Task: estimate the GGA-PBEsol result for Re substituting for Mn in RbMnO4 (space group Pnma) (1 in 4).
Answer: theoretical largest spacing between adjacent energy levels near the Fermi level 2.205 eV and theoretical HOMO-LUMO gap 2.205 eV